DFT results

r2SCAN shifted to the HSE06 gap predicts that tetragonal NaCr2CmO8 [I-4m2, No. 119] has a refractive index n (λ → ∞) of 2.10, a high-frequency dielectric constant of 4.43, an optical constant n at 589 nm of 2.19, a long-wavelength Δn of 0.111, a birefringence at 589 nm of 0.120 and a reciprocal dispersive power of 17. DFT-r2SCAN gives orthorhombic YMgCrS4 [Imma, No. 74] an electron effective mass m_n* (density of states) of 1.6 m_e, an electron effective density of states (Nc) at room temperature of 4.9e+19 per cm³, an E(next same-spin CB) − E(lowest CB) of 0.00 eV, a hole mass of 1.8 m_e, a hole DOS effective mass of 2.9 m_e and a 300 K effective density of valence-band states N_V of 1.2e+20 per cm³. DFT-r2SCAN gives Yb2ZnOsO6 [C2/m] a number of electrons in occupied 5d states per Yb atom of 1.0, an ytterbium 5d band centre (filled states only, Fermi level at zero) of -5.45 eV, a number of electrons in occupied 4f states per Yb atom of 13.5, an ytterbium 4f band centre (filled states only, Fermi level at zero) of -1.18 eV, a number of electrons in occupied 3d states per Zn atom of 9.9 and a zinc 3d band centre (filled states only, Fermi level at zero) of -6.47 eV. DFT-r2SCAN predicts that rhombohedral Ag6In [R-3, No. 148] (remark: elastically unstable) has an elastic modulus c11 of 140 GPa, an elastic modulus c12 of 75.7 GPa, an elastic modulus c13 of 61.6 GPa, an elastic modulus c33 of 157 GPa, an elastic modulus c44 of 13.4 GPa and an elastic modulus c14 of 13.4 GPa. r2SCAN+U shifted to the HSE06 gap predicts that trigonal CaUTaO6 [P-31c, No. 163] has a threshold energy for direct absorption of 1 per micrometer of 5.10 eV, a theoretical absorption edge offset above E_g of 1.49 eV, a threshold energy for direct absorption of 10 per micrometer of 5.34 eV, a direct absorption coefficient at 589 nm of 0.00 per μm and an ideal solar cell efficiency for a 0.5 μm thick absorber with direct absorption only of 0.2 %. r2SCAN+rVV10 predicts that monoclinic Sr3La4Se8 [C2/m, No. 12] has a maximum ρλ over the transport axes of 40.6 ×10⁻¹⁶ Ω m². DFT-r2SCAN gives Ba3Pt8Cu [R3m] a Pt–Cu nearest-neighbor distance of 2.66 Å, a nearest-neighbour Pt–Pt distance of 2.71 Å and a Ba–Pt nearest-neighbor distance of 3.11 Å. r2SCAN+rVV10 gives monoclinic FrOsCl6 [C2/c, No. 15] an avg. spin mag. moment per Os (own + induced) of 3 μB. DFT-HSE06 predicts that triclinic SrIn2CrBr6 [P-1, No. 2] has a theoretical E_g of 2.9 eV. DFT-r2SCAN gives orthorhombic SrFePu2N4 [Cmcm, No. 63] an average Bader charge of Sr of 1.49 e, an average Bader charge of Fe of 1.08 e, an average Bader charge of Pu of 1.94 e and an average Bader charge of N of -1.61 e. DFT-r2SCAN gives monoclinic NaLa(NH2)4 [Cc, No. 9] an average volume of sodium atoms by Bader partitioning of 9.1 Å^3, an average volume of lanthanum atoms by Bader partitioning of 20.2 Å^3, an average volume of nitrogen atoms by Bader partitioning of 19.7 Å^3 and an average volume of hydrogen atoms by Bader partitioning of 4.9 Å^3. DFT-r2SCAN predicts that rhombohedral K2Pt(IO3)6 [R-3, No. 148] has an energy above the convex hull of 0.0 meV per atom, a cohesive energy of 3.04 eV per atom, a mass density of 5.28 g/cm3 and a formation energy per atom including spin-orbit coupling of -0.586 eV per atom. DFT-r2SCAN gives Y2Cu2O2TeS [P4mm] a formation energy of -2.1 eV per atom. DFT-r2SCAN gives NiRu2B2 [P4/mbm] an unsigned quadrupole coupling constant (QCC) of Ru of 27.7 MHz, a max. NQR freq. (Ru) of 7.34 MHz, an EFG tensor eigenvalue V_zz for B of -0.36 ×10²¹ V/m², an EFG asymmetry (B) of 0.52, an unsigned quadrupole coupling constant (QCC) of B of 0.357 MHz and a max. NQR freq. (B) of 0.186 MHz. DFT-r2SCAN gives monoclinic Ca8Pd2Sn [C2/m, No. 12] a number of electrons in occupied 4d states per Pd atom of 9.7, a palladium 4d band centre (filled states only, Fermi level at zero) of -3.05 eV, a number of electrons in occupied 5s states per Sn atom of 1.8, a tin 5s band centre (filled states only, Fermi level at zero) of -7.09 eV, a number of electrons in occupied 5p states per Sn atom of 4.4 and a tin 5p band centre (filled states only, Fermi level at zero) of -1.69 eV. DFT-r2SCAN gives Ag2Pt2O7 [Fd-3m] an EFG tensor eigenvalue V_zz for Ag of 12.7 ×10²¹ V/m² and an EFG asymmetry (Ag) of 0.00.